Crystal & Space group & Functional & Result \\
\hline
Ni3Sc2Si & R-3m, #166 & r2SCAN & g(EF) 0.48 per eV per atom \\
InRbCl2F2 & P4/mmm, #123 & r2SCAN+rVV10 & CBM effective mass 0.42 m0 \\
Ba2Cu2CmNbO8 & P4/mmm, #123 & r2SCAN+U & occupation number n_5f per Cm atom 7.1; occupied Cm 5f band center relative to the VBM -1.27 eV; n(Nb 4d) per atom summed over filled states 2.6; centroid of the occupied Nb 4d PDOS (E_VBM = 0) -4.93 eV; n(O 2p) per atom summed over filled states 5.1; centroid of the occupied O 2p PDOS (E_VBM = 0) -3.16 eV \\
K2SiAs2 & Ibam, #72 & r2SCAN+rVV10 & hole mass parallel to the c-axis 0.44 m0; hole effective mass along the b axis 2.1 m0; hole effective mass along the a axis 6.2 m0 \\